{"formula": "MgNiP", "sg": "Pnma", "xc": "r2SCAN", "interband ε_2 at 0.5 eV": 44, "interband ε_2 at 0.75 eV": 20, "interband ε_2 at 1 eV": 15, "interband ε_2 at 1.25 eV": 14, "interband ε_2 at 1.5 eV": 7.4, "interband ε_2 at 2 eV": 6.2}
{"formula": "Sc6TeSe2S3", "sg": "C2/m", "xc": "r2SCAN", "interband ε_2 at 3 eV": 3.2, "interband ε_2 at 5 eV": 7.4}
{"formula": "ScHfPd4Ga2", "sg": "P-6m2", "xc": "r2SCAN", "interband ε_2 at 3 eV": 15, "interband ε_2 at 5 eV": 8.6}
{"formula": "La2MgPt3P4", "sg": "P-4m2", "xc": "r2SCAN", "interband ε_2 at 3 eV": 13, "interband ε_2 at 5 eV": 8.8}
{"formula": "TiRuPt", "sg": "Cm", "xc": "r2SCAN", "interband ε_2 at 0.5 eV": 65, "interband ε_2 at 0.75 eV": 42, "interband ε_2 at 1 eV": 41, "interband ε_2 at 1.25 eV": 40, "interband ε_2 at 1.5 eV": 39, "interband ε_2 at 2 eV": 37}
{"formula": "Zr2PdBe2", "sg": "P4/mbm", "xc": "r2SCAN", "interband ε_2 at 3 eV": 11, "interband ε_2 at 5 eV": 8.7}
{"formula": "Hf3ZrRh2", "sg": "P4/mmm", "xc": "r2SCAN", "interband ε_2 at 0.5 eV": 80, "interband ε_2 at 0.75 eV": 62, "interband ε_2 at 1 eV": 40, "interband ε_2 at 1.25 eV": 36, "interband ε_2 at 1.5 eV": 32, "interband ε_2 at 2 eV": 18}
{"formula": "V4Ge2CN", "sg": "P-3m1", "xc": "r2SCAN", "interband ε_2 at 0.5 eV": 76, "interband ε_2 at 0.75 eV": 69, "interband ε_2 at 1 eV": 38, "interband ε_2 at 1.25 eV": 35, "interband ε_2 at 1.5 eV": 26, "interband ε_2 at 2 eV": 18}
{"formula": "Ta3Mo2Mn", "sg": "Cmmm", "xc": "r2SCAN", "interband ε_2 at 3 eV": 21, "interband ε_2 at 5 eV": 18}
{"formula": "Pd8Au2P", "sg": "Immm", "xc": "r2SCAN", "interband ε_2 at 0.5 eV": 90, "interband ε_2 at 0.75 eV": 56, "interband ε_2 at 1 eV": 41, "interband ε_2 at 1.25 eV": 34, "interband ε_2 at 1.5 eV": 29, "interband ε_2 at 2 eV": 18}
{"formula": "Hf2Ti2C3", "sg": "C2/m", "xc": "r2SCAN", "interband ε_2 at 0.5 eV": 23, "interband ε_2 at 0.75 eV": 16, "interband ε_2 at 1 eV": 17, "interband ε_2 at 1.25 eV": 21, "interband ε_2 at 1.5 eV": 17, "interband ε_2 at 2 eV": 13}
{"formula": "Ho3Ir2Ge3", "sg": "Cmcm", "xc": "r2SCAN", "interband ε_2 at 0.5 eV": 39, "interband ε_2 at 0.75 eV": 39, "interband ε_2 at 1 eV": 23, "interband ε_2 at 1.25 eV": 21, "interband ε_2 at 1.5 eV": 19, "interband ε_2 at 2 eV": 14}
{"formula": "LaSe2S", "sg": "Cmcm", "xc": "r²SCAN+rVV10", "interband ε_2 at 0.5 eV": 34, "interband ε_2 at 0.75 eV": 7.0, "interband ε_2 at 1 eV": 3.0, "interband ε_2 at 1.25 eV": 2.1, "interband ε_2 at 1.5 eV": 1.6, "interband ε_2 at 2 eV": 1.3}
{"formula": "Ag2GaAl2", "sg": "R-3m", "xc": "r2SCAN", "interband ε_2 at 0.5 eV": 125, "interband ε_2 at 0.75 eV": 101, "interband ε_2 at 1 eV": 64, "interband ε_2 at 1.25 eV": 56, "interband ε_2 at 1.5 eV": 43, "interband ε_2 at 2 eV": 30}
{"formula": "ScNbNi4Al2", "sg": "P4/mmm", "xc": "r2SCAN", "interband ε_2 at 3 eV": 15, "interband ε_2 at 5 eV": 10}
{"formula": "Zr4RhAl", "sg": "I422", "xc": "r2SCAN", "interband ε_2 at 0.5 eV": 118, "interband ε_2 at 0.75 eV": 87, "interband ε_2 at 1 eV": 54, "interband ε_2 at 1.25 eV": 41, "interband ε_2 at 1.5 eV": 27, "interband ε_2 at 2 eV": 17}
{"formula": "SrCu2InS4", "sg": "I-42m", "xc": "r2SCAN", "interband ε_2 at 0.5 eV": 6.6, "interband ε_2 at 0.75 eV": 2.0, "interband ε_2 at 1 eV": 0.70, "interband ε_2 at 1.25 eV": 0.42, "interband ε_2 at 1.5 eV": 0.79, "interband ε_2 at 2 eV": 2.8}
{"formula": "CdGeBi2", "sg": "I-42d", "xc": "r²SCAN+rVV10", "interband ε_2 at 3 eV": 14, "interband ε_2 at 5 eV": 7.5}
{"formula": "tetragonal SrNbO3", "xc": "r2SCAN", "interband ε_2 at 0.5 eV": 0.90, "interband ε_2 at 0.75 eV": 0.30, "interband ε_2 at 1 eV": 0.20, "interband ε_2 at 1.25 eV": 0.18, "interband ε_2 at 1.5 eV": 0.18, "interband ε_2 at 2 eV": 0.15}
{"formula": "La2Pd3Zn5", "sg": "Ibam", "xc": "r2SCAN", "interband ε_2 at 3 eV": 7.9, "interband ε_2 at 5 eV": 5.6}
{"formula": "Sc4In3Ge", "sg": "Pmm2", "xc": "r2SCAN", "interband ε_2 at 0.5 eV": 52, "interband ε_2 at 0.75 eV": 23, "interband ε_2 at 1 eV": 19, "interband ε_2 at 1.25 eV": 18, "interband ε_2 at 1.5 eV": 16, "interband ε_2 at 2 eV": 15}
{"formula": "ordered Mg0.5Cd0.5", "sg": "Pmma", "xc": "r2SCAN", "interband ε_2 at 0.5 eV": 56, "interband ε_2 at 0.75 eV": 53, "interband ε_2 at 1 eV": 88, "interband ε_2 at 1.25 eV": 71, "interband ε_2 at 1.5 eV": 51, "interband ε_2 at 2 eV": 22}
{"formula": "PdCuSb2", "sg": "P-3m1", "xc": "r2SCAN", "interband ε_2 at 0.5 eV": 56, "interband ε_2 at 0.75 eV": 62, "interband ε_2 at 1 eV": 68, "interband ε_2 at 1.25 eV": 42, "interband ε_2 at 1.5 eV": 27, "interband ε_2 at 2 eV": 18}
{"formula": "SrCa2Ag2Ge2", "sg": "R-3m", "xc": "r2SCAN", "interband ε_2 at 0.5 eV": 1.2, "interband ε_2 at 0.75 eV": 1.0, "interband ε_2 at 1 eV": 5.4, "interband ε_2 at 1.25 eV": 10, "interband ε_2 at 1.5 eV": 7.9, "interband ε_2 at 2 eV": 16}
{"formula": "NbPdSe5", "sg": "Cmcm", "xc": "r²SCAN+rVV10", "interband ε_2 at 3 eV": 8.8, "interband ε_2 at 5 eV": 7.5}
{"formula": "SrY2In3", "sg": "P4/mmm", "xc": "r2SCAN", "interband ε_2 at 0.5 eV": 39, "interband ε_2 at 0.75 eV": 44, "interband ε_2 at 1 eV": 32, "interband ε_2 at 1.25 eV": 31, "interband ε_2 at 1.5 eV": 24, "interband ε_2 at 2 eV": 20}
{"formula": "BaNiSn", "sg": "Pnma", "xc": "r2SCAN", "interband ε_2 at 0.5 eV": 57, "interband ε_2 at 0.75 eV": 38, "interband ε_2 at 1 eV": 26, "interband ε_2 at 1.25 eV": 17, "interband ε_2 at 1.5 eV": 13, "interband ε_2 at 2 eV": 10}
{"formula": "ordered Ti2Sn0.5Ge0.5N", "sg": "P-6m2", "xc": "r2SCAN", "interband ε_2 at 0.5 eV": 55, "interband ε_2 at 0.75 eV": 55, "interband ε_2 at 1 eV": 32, "interband ε_2 at 1.25 eV": 20, "interband ε_2 at 1.5 eV": 19, "interband ε_2 at 2 eV": 19}
{"formula": "Co4Be3B", "sg": "P4/mmm", "xc": "r2SCAN", "interband ε_2 at 0.5 eV": 64, "interband ε_2 at 0.75 eV": 30, "interband ε_2 at 1 eV": 15, "interband ε_2 at 1.25 eV": 12, "interband ε_2 at 1.5 eV": 12, "interband ε_2 at 2 eV": 17}
{"formula": "Y3Os8B6", "sg": "Fmmm", "xc": "r2SCAN", "interband ε_2 at 3 eV": 13, "interband ε_2 at 5 eV": 9.0}
{"formula": "Sc3NiPt2", "sg": "P-3m1", "xc": "r2SCAN", "interband ε_2 at 3 eV": 6.2, "interband ε_2 at 5 eV": 16}
{"formula": "Sr2NiCu3Si2", "sg": "P3m1", "xc": "r2SCAN", "interband ε_2 at 0.5 eV": 39, "interband ε_2 at 0.75 eV": 28, "interband ε_2 at 1 eV": 15, "interband ε_2 at 1.25 eV": 9.6, "interband ε_2 at 1.5 eV": 14, "interband ε_2 at 2 eV": 9.0}